DFT results

We ran PET-OMat-S (machine-learned potential) on Os$_2$Rh$_5$Cu (I4/mmm, #139) and found that its enthalpy of formation is 0.18 eV per atom. When Y$_2$Ga$_2$Ti$_2$N (I4/mmm, #139) is calculated with r²SCAN, the enthalpy of formation is 0.03 eV per atom. We ran LDA on α-CO (P213) and found that its enthalpy of formation is -0.18 eV per atom. We ran GGA-PBEsol on HfFeNiSi$_2$ (I-4m2, #119) and found that its enthalpy of formation is -0.76 eV per atom. We ran GGA-PBEsol on Ta$_3$Sn (Pm-3n, #223) and found that its enthalpy of formation is -0.08 eV per atom. We ran r²SCAN+D3(BJ) on GeP$_2$O$_6$F$_2$ (P-3, #147) and found that its enthalpy of formation is -2.41 eV per atom. We ran revTPSS on BaGaBO$_4$ (Pnma, #62) (remark: doubtful: it includes the strain energy of another functional's geometry) and found that its enthalpy of formation is -2.44 eV per atom. When NbSnS$_2$Se$_2$ (C2/m, #12) is calculated with r²SCAN-L (remark: doubtful: it includes the strain energy of another functional's geometry), the enthalpy of formation is -0.69 eV per atom.